formula, symmetry, theory, remark, "energy of mixing ΔE_mix (reference states: SbSe and SbS, both in space group Imm2) [meV per atom]"
Sb6SeS5, "P1, No. 1", PET-MAD-S 1.6 (machine-learned potential), doubtful: it includes the strain energy of another functional's geometry, 1.471